Calculations on Sr$_{2}$ZnAl (Amm2) with r²SCAN yield a mean atomic volume of 32.4 Å3/atom.